Calculations on HfNiCu2 (Pmmn) with DFT-r2SCAN yield a phonon-limited resistivity at 300 K along the best direction in r2SCAN of 14.92 μΩ cm, a ratio of the highest to the lowest resistivity by direction in r2SCAN of 2.42, a phonon-limited resistivity at 77 K by Ziman's formula in r2SCAN of 4.14 μΩ cm, a rise of the phonon-limited resistivity with temperature at 300 K in r2SCAN of 0.355 % per K, a Drude lifetime of the electrons at 300 K in r2SCAN of 12.0 fs and a plasma energy in r2SCAN of 4.14 eV.
Calculations on B2 rhodium aluminide with DFT-r2SCAN yield a phonon-limited resistivity at 300 K along the best direction in r2SCAN of 4.22 μΩ cm, a ratio of the highest to the lowest resistivity by direction in r2SCAN of 1.00, a phonon-limited resistivity at 77 K by Ziman's formula in r2SCAN of 0.48 μΩ cm, a rise of the phonon-limited resistivity with temperature at 300 K in r2SCAN of 0.391 % per K, a Drude lifetime of the electrons at 300 K in r2SCAN of 46.8 fs and a plasma energy in r2SCAN of 4.97 eV.
Calculations on TmLu3Al8 (R3m) with DFT-r2SCAN yield a phonon-limited resistivity at 300 K along the best direction in r2SCAN of 22.60 μΩ cm, a ratio of the highest to the lowest resistivity by direction in r2SCAN of 1.04, a phonon-limited resistivity at 77 K by Ziman's formula in r2SCAN of 3.00 μΩ cm, a rise of the phonon-limited resistivity with temperature at 300 K in r2SCAN of 0.380 % per K, a Drude lifetime of the electrons at 300 K in r2SCAN of 12.2 fs and a plasma energy in r2SCAN of 4.19 eV.
With DFT-r2SCAN, we obtain for antifluorite Rh2As a phonon-limited resistivity at 300 K along the best direction in r2SCAN of 4.52 μΩ cm, a ratio of the highest to the lowest resistivity by direction in r2SCAN of 1.00, a phonon-limited resistivity at 77 K by Ziman's formula in r2SCAN of 0.68 μΩ cm, a rise of the phonon-limited resistivity with temperature at 300 K in r2SCAN of 0.364 % per K, a Drude lifetime of the electrons at 300 K in r2SCAN of 27.2 fs and a plasma energy in r2SCAN of 6.31 eV.